DFT results

With r2SCAN+rVV10, we obtain for the potassium actinium sulfide KAcS2 (R-3m) a computed bandgap energy of 3.18 eV.
Calculations on SbNS2F6 (C2/m) with DFT-HSE06 yield a computed bandgap energy of 3.47 eV.
Calculations on CuI (Cmme) with r2SCAN+D4 yield a computed bandgap energy of 2.08 eV. In the lab, CuI (zincblende, F-43m) shows a band gap of 3.1 eV.
Calculations on Ag2GaSe2I (Cc) with DFT-HSE06 yield a computed bandgap energy of 1.89 eV.